DFT results

compound; symmetry; method; remark; energy of mixing from Ba3Ta2CrO9 and Ba3Nb2CrO9 in the P-3m1 structure [meV/atom]
Ba3TaNbCrO9; P3m1; r²SCAN+rVV10; doubtful: the cell and its end members may not have kept one structure; -4.115